First-principles data

| Formula | System | Method | Remark | Result |
|---|---|---|---|---|
| elementary step Al(C₂H₅)Cl* → Al(C₂H₅)* + Cl* at the Al/Ru-terminated (110) surface of RuAl | - | RPBE//rev-vdW-DF2 | this method puts whole depositions too far uphill | ΔrE for separately adsorbed species -0.12 eV |
| bare (001) surface of monoclinic ZrO₂ | etch step Br2(g) → Br (on 1 O) + Br (on 2 Zr), with the surface's O-Zr and Zr-O formed, and O-Zr and Zr-O parted (Br2 breaking its Br-Br bond), 1.07 nm² cell | rev-vdW-DF2//r2SCAN+rVV10 | not checked against measurements; the surface is metastable, as it has a lower form | energy of the product relative to the separated reactants -1.26 eV |
| LiF(100) surface | ligand transfer F* + CF3COOH → CF3COO* + HF, which hands CF3COO to a top Li atom (originally bonded to 5 F), 1.18 nm² cell | HSE06-D3(BJ)//r2SCAN+rVV10 | not checked against measurements; the ligand ends on another atom | ΔE_rxn (separated reactants → separated products) 0.19 eV |
| the reaction H2O2* → 2 OH* on Mo(110) precovered with 2.3 (EtCp) per nm² | 1.75 nm² cell | RPBE//rev-vdW-DF2 | not checked against measurements; an adsorbed state may be short-lived | ΔrE for separately adsorbed species -4.56 eV |
| low-cristobalite SiO₂(101) carrying 4.9 single (Q³) SiOH groups per 100 Å² | reaction O-InMe2* + H2O2 → O-InMe(OMe)* + H2O (oxidant's insertion; following O-H* + InMe3 → O-InMe2* + CH4; the grafted In is bonded to one O and one OH of the surface), 1.63 nm² cell | RPBE//r2SCAN+rVV10 | not checked against measurements; other bonds change too | ΔE_rxn (separated reactants → separated products) -2.59 eV; reaction energy ΔEr before product desorption, referenced to the separated reactants -2.82 eV; energy cost of releasing the product molecule from the surface into the gas phase 0.23 eV |
| reaction AlH2(Me-amd)* → AlH(Me-amd)* + H* on Al/Cu-terminated η2-CuAl(001) (axes b < c < a) | Me-amd: N,N'-dimethylacetamidinate | optB88-vdW//rev-vdW-DF2 | this method puts whole depositions too far uphill | ΔrE for separately adsorbed species -0.25 eV |
| surface decomposition of CH₄* to CH₃* + H* on the Al termination of Ni₂Al₃(101̄1) | - | r2SCAN+rVV10//rev-vdW-DF2 | not checked against measurements | ΔrE for separately adsorbed species -0.53 eV |
| adsorbate-free W(110) | reaction SiCl4 → SiCl3* + Cl* (dissociative adsorption), 1.13 nm² cell | rev-vdW-DF2//r2SCAN+rVV10 | not checked against measurements; other bonds change too | E(product) − E(separated reactants) -3.36 eV |
| conversion of adsorbed Hf(NH₂)F₃ to adsorbed Hf(HF)(NH)F₂ on the Hf/N-terminated HfN(100) surface | - | RPBE//rev-vdW-DF2 | this method puts whole depositions too far uphill | ΔrE for separately adsorbed species 2.52 eV |
| reaction of adsorbed cyclo[CCH₂CH₂CHCHCH₂CH₂CH] with adsorbed O to adsorbed cyclo[CCCH₂CH₂CHCHCH₂CH₂] and OH on Ir(100) | - | RPBE//rev-vdW-DF2 | not checked against measurements | ΔrE for separately adsorbed species -0.74 eV |
| the reaction CH3CH2I* → C2H5* + I* on Rh(111) precovered with 1.9 (EtCp) per nm² | 1.57 nm² cell | rev-vdW-DF2 | not checked against measurements | ΔrE for separately adsorbed species -1.22 eV |
| clean Ga-adatom GaN(0001̄)-(2×2) surface | reaction PH3(g) → PH2* + H* (dissociative adsorption; PH2 goes to the Ga adatom and H to the N rest atom) at an adatom and the nearest rest atom (bare Ga and bare N), 1.05 nm² cell | RPBE//r2SCAN+rVV10 | not checked against measurements | E(product) − E(separated reactants) -2.79 eV |